Computed values

Compound & System & Theory & Remark & ΔG$_{RC}$ relative to isolated reactants (T = 25 °C) [kJ mol⁻¹] & ΔG of TS1 for Hf-O bond formation at 25 °C with respect to the separate reactants [kJ mol⁻¹] & Free energy of intermediate 1 (bond not yet cleaved, new ligand other than water bound to the metal) at 25 °C with respect to the separated reactants [kJ mol⁻¹] & TS2 free energy referenced to the free reactants (H-transfer step, T = 25 °C) [kJ mol⁻¹] & Relative free energy of the bond-intact second intermediate bearing a new non-aqua ligand on the metal (25 °C, sum of isolated reactants set to zero) [kJ mol⁻¹] & Gibbs free energy of the third transition state (Hf–O bond formation with 2 H transfers) relative to the separated reactants at 25 °C [kJ mol⁻¹] \\
\hline
Hf-O bond breaking by H$_{2}$O$_{2}$(aq), without O-O scission, in HfO$_{2}$ modeled as a Hf(OH)$_{3}$-OHf(OH)$_{3}$ cluster & 3 further explicit waters, etchant at 1 mol/L, a path on which the metal first binds the new group & PBE0-D3(BJ)/SMD//B3LYP-D4 & this method missed its lab check; includes the metal's uptake of water; the metal may hold too few waters; forms with a further bridge, which can be much lower, were left out & -46.6 & -29.5 & -56.6 & -57.5 & -62.8 & -44.9 \\